DFT results

[MACE-MPA-0 (machine-learned potential)] orthorhombic CoAgCu3 in No. 44, under uniaxial strain of -1.5% in the [010] direction, other dimensions fixed: energy relative to the unstrained cell = 1.405 meV/atom, uniaxial stress, positive in tension = -2.308 GPa